Simulation summary

## beta-silicon carbide, C-site vacancy next to B substituting for C (VC–BC), 3C polytype, charge +1, Cs symmetry, atom: the defect's B, with 4 Si as neighbours
HSE06 at r2SCAN's lattice results
Einstein frequency along the stiffest axis (all other atoms fixed): 852 cm-1